Simulation summary

selenium at the Σ5 (210)[001] symmetric tilt grain boundary in bcc molybdenum, 1 solute atom per 0.89 nm² by r²SCAN (remark: not checked against measurements) => surface binding energy of the solute relative to a substitutional site in bulk Mo, negative for binding, for the site inherited from the cleaved boundary -4.48 eV